Simulation summary

According to r²SCAN, SrMg2Ge2 in I4/mmm, #139 has a density of 4.00 g/cm³, a cohesive energy of 3.12 eV/atom and a states at Fermi level of 0.229 per eV per atom.